DFT results

tetragonal BaTe₃(101) covered by monoclinic Y₂SiO₅(111̄); r2SCAN+rVV10 with HSE06 band edges; hole barrier from the film into the substrate -2.52 eV; electron barrier from the substrate into the film 2.66 eV
tetragonal AlInP₂(001) [zincblende (100)] covered by cubic CuBr(100), fit 4; r2SCAN+rVV10 with dielectric-dependent hybrid r2SCAN band edges (remark: this method missed its lab check); hole barrier from the film into the substrate 0.00 eV; electron barrier from the substrate into the film 0.30 eV
tetragonal InGaAs₂(112) [zincblende (110)] covered by tetragonal ZnSnP₂(110), fit 2; r2SCAN+rVV10 (remark: not checked against measurements); hole barrier from the film into the substrate -0.35 eV; electron barrier from the substrate into the film 0.70 eV
hexagonal AlN(101̄0) covered by B1 MgO(100); r2SCAN+rVV10 with HSE06 band edges (remark: this method missed its lab check); hole barrier from the film into the substrate -1.10 eV; electron barrier from the substrate into the film -0.05 eV [expt.: the interface of AlN with MgO: valence band offset 0.2 eV (AlN's edge is the higher, film, XPS), conduction band offset 1.5 eV (MgO's edge is the higher, film, XPS)]
B3 BeTe(110) covered by tetragonal CuAlSe₂(110); HSE06; hole barrier from the film into the substrate -0.56 eV
rhombohedral LaAlO₃(112̄0) covered by monoclinic Lu₂WO₆(001); r2SCAN+rVV10 with HSE06 band edges; hole barrier from the film into the substrate -0.78 eV; electron barrier from the substrate into the film -1.28 eV
orthorhombic Ag₂GeS₃(100) covered by tetragonal La₂O₂Te(101); r2SCAN+rVV10 with HSE06 band edges; hole barrier from the film into the substrate 0.46 eV; electron barrier from the substrate into the film 1.46 eV
P63/m Si3N4(10-10) on R-3m GeSb2Te4(0001); r2SCAN+rVV10 with HSE06 band edges; hole barrier from the film into the substrate -1.86 eV
triclinic In₄Sn₃O₁₂(001) covered by orthorhombic RbO(011); r2SCAN+rVV10 with HSE06 band edges; hole barrier from the film into the substrate 2.61 eV; electron barrier from the substrate into the film 3.33 eV
P-4m2 InGaP2(112) [zincblende (110)] on P-4m2 AlInP2(100) [zincblende (110)], fit 3; r2SCAN+rVV10 with HSE06 band edges (remark: not checked against measurements); hole barrier from the film into the substrate 0.28 eV; electron barrier from the substrate into the film -0.12 eV
rhombohedral ZnPtF₆(011̄2) covered by rhombohedral CaMgC₂O₆(101̄1); r2SCAN+rVV10 with HSE06 band edges; hole barrier from the film into the substrate 0.97 eV; electron barrier from the substrate into the film 3.90 eV
I-42d ZnSnP2(110) on F-43m BeTe(110); r2SCAN+rVV10 (remark: not checked against measurements); hole barrier from the film into the substrate -0.12 eV; electron barrier from the substrate into the film -0.86 eV
rhombohedral B₆As(101̄1) covered by SiC(110) [F4̄3m]; r2SCAN+rVV10 with HSE06 band edges; hole barrier from the film into the substrate 0.09 eV; electron barrier from the substrate into the film -1.08 eV
trigonal ZrSe₂(0001) covered by tetragonal CaO₂(001); r2SCAN+rVV10 with HSE06 band edges; hole barrier from the film into the substrate -0.55 eV; electron barrier from the substrate into the film 3.71 eV
I4mm BaSrTi2O6(110) [perovskite (100)] on P42/nmc HfO2(001); r2SCAN+rVV10 with HSE06 band edges; hole barrier from the film into the substrate 0.96 eV; electron barrier from the substrate into the film -2.04 eV
hexagonal WS₂(0001) covered by cubic ZrOS(110); r2SCAN+rVV10 with HSE06 band edges; hole barrier from the film into the substrate -1.52 eV; electron barrier from the substrate into the film 0.46 eV